First-principles data

According to r2SCAN, SrRu2GeAs(100) in I4mm, #107 (d_slab = 6.3 Å) has a density of states within about 0.2 eV of the Fermi level of 0.847 states/eV per atom.